Simulation summary

Within r²SCAN on r²SCAN+rVV10 geometries, a C atom (bonded to H and 2 C) of intact adsorbed acetylacetone (enol) on aminated (001) surface of monoclinic HfO2 with 3.8 bridging NH2 and 3.8 bridging OH groups per nm² (coverage 0.95 per nm²) (remark: the surface is metastable, as it has a lower form; at best metastable, as a reacted form is lower) is found to have a Bader charge of C (ground state) of 0.12 e, a Bader charge of C (with the core hole, counting its charge) of -1.26 e and an adsorbate's gain of Bader electrons with the core hole (which overstates the charge transfer) of 0.11.

Within r²SCAN on r²SCAN+rVV10 geometries, a C atom (in C5H5Co; bonded to H, 2 C and Co; one of 5 alike) of the adsorbed product of the step Co(C5H5)(CO)* → Co(C5H5)* + CO* (earlier: CoCp(CO)2 dissociates at its bond to CO) on clean (111) surface of copper (coverage 1.14 per nm²) (remark: may be in another magnetic state; the product may have lower forms) is found to have a Bader charge of C (ground state) of -0.12 e, a Bader charge of C (with the core hole, counting its charge) of -1.24 e and an adsorbate's gain of Bader electrons with the core hole (which overstates the charge transfer) of 0.91.

A C atom (in C5H2F6O2; bonded to 3 F and C; C-F 1.33 to 1.36 Å, C-C 1.54 Å) of reacted hexafluoroacetylacetone (enol) (inserted into a surface Si-Si bond) on Si(100)-(2×1), with one F on each dimer atom (coverage 0.85 per nm²) was studied in r²SCAN on r²SCAN+rVV10 geometries (remark: other products may be lower), where its Bader charge of C (ground state) equals 1.85 e, its Bader charge of C (with the core hole, counting its charge) equals 0.89 e and its adsorbate's gain of Bader electrons with the core hole (which overstates the charge transfer) equals 0.22.

A C atom (bonded to 3 F, and to Mo of the surface) of intact adsorbed CF3 on bare Mo(110) (coverage 0.89 per nm²) was studied in r²SCAN on r²SCAN+rVV10 geometries, where its Bader charge of C (ground state) equals 1.30 e, its Bader charge of C (with the core hole, counting its charge) equals 0.65 e and its adsorbate's gain of Bader electrons with the core hole (which overstates the charge transfer) equals 0.68.

A C atom (bonded to H and 2 C, and to Si of the surface) of intact adsorbed pyridine on bare 4H-SiC(11-20) (coverage 0.93 per nm²) was studied in r²SCAN on r²SCAN+rVV10 geometries, where its Bader charge of C (ground state) equals -0.63 e, its Bader charge of C (with the core hole, counting its charge) equals -1.35 e and its adsorbate's gain of Bader electrons with the core hole (which overstates the charge transfer) equals 0.42.

A C atom (in CHO2; bonded to H and 2 O) of the adsorbed product of the step OH* + HCOOH → O2CH* + H2O on hydroxylated rutile SnO2(110) with terminal OH groups at 4.7 per nm² and bridging OH groups at 4.7 per nm² (coverage 0.78 per nm²) was studied in r²SCAN on r²SCAN+rVV10 geometries (remark: the product may have lower forms; less sure, as electrons probably drifted into a level that the hole pulls down), where its Bader charge of C (with the core hole, counting its charge) equals 0.55 e and its adsorbate's gain of Bader electrons with the core hole (which overstates the charge transfer) equals 0.25.

Within r²SCAN on r²SCAN+rVV10 geometries, a C atom (bonded to H, 2 C and Ru; one of 2 alike) of intact adsorbed tricarbonyl(1,3-cyclohexadiene)ruthenium on clean (110) surface of tungsten (coverage 0.88 per nm²) (remark: partly dissociated, with a bond stretched by over 18%) is found to have a Bader charge of C (ground state) of -0.11 e, a Bader charge of C (with the core hole, counting its charge) of -1.20 e, an adsorbate's gain of Bader electrons with the core hole (which overstates the charge transfer) of 0.88 and a range of the initial-state C 1s shifts over the like atoms (highest less lowest) of 0.14 eV.

A C atom (in C3H9Si; bonded to 3 H and Si; one of 3 alike) of reacted SiMe3Cl (split into C3H10OSi (with OH from the slab, with no bond to the surface) and Cl (on Ga)) on GaN(0001) with 75% OH and 25% H2O on the top-layer Ga sites (coverage 0.95 per nm²) was studied in r²SCAN on r²SCAN+rVV10 geometries (remark: the slab has an unscreened polarization field; the surface is metastable, as it has a lower form; other products may be lower), where its Bader charge of C (ground state) equals -0.72 e, its Bader charge of C (with the core hole, counting its charge) equals -1.41 e and its adsorbate's gain of Bader electrons with the core hole (which overstates the charge transfer) equals 0.10.

A C atom (in CO; bonded to O, and to 4 Ta of the surface) of the adsorbed product of the step Mo(CO)6 → Mo(CO)5* + CO* on clean (110) surface of tantalum (coverage 0.81 per nm²) was studied in r²SCAN on r²SCAN+rVV10 geometries (remark: the product may have lower forms), where its Bader charge of C (ground state) equals -0.45 e, its Bader charge of C (with the core hole, counting its charge) equals -0.85 e and its adsorbate's gain of Bader electrons with the core hole (which overstates the charge transfer) equals 1.00.

A C atom (bonded to 2 H and 2 C) of intact adsorbed (3-aminopropyl)triethoxysilane on surface-hydroxylated m-ZrO2(-111) (4.5 OH_br/nm²) (coverage 0.75 per nm²) was studied in r²SCAN on r²SCAN+rVV10 geometries (remark: a bond of the surface opens), where its Bader charge of C (ground state) equals 0.04 e, its Bader charge of C (with the core hole, counting its charge) equals -1.06 e and its adsorbate's gain of Bader electrons with the core hole (which overstates the charge transfer) equals 0.11.

A C atom (in C9H17N2O3Ti; bonded to 3 H and N; one of 4 alike) of the adsorbed product of the step O-Ti(C5H5)(NMe2)2* + O3 → O-Ti(NMe2)2(C5H5O3)* (earlier: TiCp(NMe2)3 binds at O-H and loses NMe2 as HNMe2) on α-cristobalite SiO2(101) with 4.9 single silanols per nm² (coverage 0.61 per nm²) was studied in r²SCAN on r²SCAN+rVV10 geometries (remark: the product may have lower forms), where its Bader charge of C (ground state) equals 0.42 e, its Bader charge of C (with the core hole, counting its charge) equals -0.75 e, its adsorbate's gain of Bader electrons with the core hole (which overstates the charge transfer) equals 0.09 and its range of the initial-state C 1s shifts over the like atoms (highest less lowest) equals 0.30 eV.

A C atom (in CHO2; bonded to H and 2 O) of the adsorbed product of the step OH* + HCOOH → O2CH* + H2O on hydroxyl-terminated bixbyite In2O3(111) with 3.4 bridging OH groups per square nanometer (coverage 0.56 per nm²) was studied in r²SCAN on r²SCAN+rVV10 geometries (remark: the product may have lower forms; less sure, as electrons probably drifted into a level that the hole pulls down), where its Bader charge of C (with the core hole, counting its charge) equals 0.49 e and its adsorbate's gain of Bader electrons with the core hole (which overstates the charge transfer) equals 0.34.

A C atom (bonded to 2 H, N and C) of intact adsorbed HNEtMe on (2×2)-O/Ru(0001) (0.25 ML, hcp hollow) (coverage 0.99 per nm²) was studied in r²SCAN on r²SCAN+rVV10 geometries, where its Bader charge of C (ground state) equals 0.36 e, its Bader charge of C (with the core hole, counting its charge) equals -0.76 e and its adsorbate's gain of Bader electrons with the core hole (which overstates the charge transfer) equals 0.34.

A C atom (bonded to 3 H and Si; one of 2 alike) of intact adsorbed SiMe2(NMe2)2 on pristine Cu2O (111) facet (coverage 0.81 per nm²) was studied in r²SCAN on r²SCAN+rVV10 geometries (remark: another termination may be more stable; the surface is metastable, as it has a lower form), where its Bader charge of C (ground state) equals -0.88 e, its Bader charge of C (with the core hole, counting its charge) equals -1.44 e, its adsorbate's gain of Bader electrons with the core hole (which overstates the charge transfer) equals 0.13 and its range of the initial-state C 1s shifts over the like atoms (highest less lowest) equals 0.30 eV.

Within r²SCAN on r²SCAN+rVV10 geometries, a C atom (in C2H6In; bonded to 3 H and In; one of 2 alike) of the adsorbed product of the step O-H* + InMe3 → O-InMe2* + CH4 on TiN(111) with a mixed O/OH termination (O:OH = 2:1) filling all sites of the next N layer (coverage 1.08 per nm²) (remark: an idealized termination; the product may have lower forms; the hole is probably overscreened in this small cell) is found to have a Bader charge of C (with the core hole, counting its charge) of -1.22 e and an adsorbate's gain of Bader electrons with the core hole (which overstates the charge transfer) of 0.46.

A C atom (bonded to 3 H and Pt; C-Pt 2.03 Å) of intact adsorbed Pt(MeCp)Me3 on pristine GaAs (110) facet (coverage 0.74 per nm²) was studied in r²SCAN on r²SCAN+rVV10 geometries (remark: partly dissociated, with a bond stretched by over 18%), where its Bader charge of C (ground state) equals 0.01 e.